Calculated properties

crystal; system; theory; remark; result
silanol-terminated SiO2 (α-cristobalite, (101) face) with 4.9 single ≡Si–OH sites per nm²; "C atom (in C7H9Ru; bonded to H, 2 C and Ru; one of 4 alike) of the adsorbed product of the step O-H* + Ru(EtCp)(dmpd) → O-Ru(EtCp)* + Hdmpd (dmpd = 2,4-dimethylpentadienyl), adsorption density 0.61 nm⁻²"; PBEsol ΔSCF on r2SCAN+rVV10 geometries; "not checked against measurements; the product may have lower forms"; core-level C 1s binding-energy shift (relative to C bonded to H, 2 C and Ru in gaseous Ru(EtCp)(dmpd), C-C 1.43 Å, C-Ru 2.22 Å) 0.50 eV
a free-standing (112) film of 8 cation layers cut from tetragonal (P42/nmc) HfO2; indexed on a 3.6 × 3.6 × 5.2 Å cell, with 4 H2O taken up on each face per 36 Å² cell; LDA on r2SCAN+rVV10 geometries; "not checked against measurements; it may have no barrier to the lower form; only metastable"; relative energy ΔE taking the bulk m-phase (P21/c) and isolated H2O at 0 K as zero -209.1 meV per cation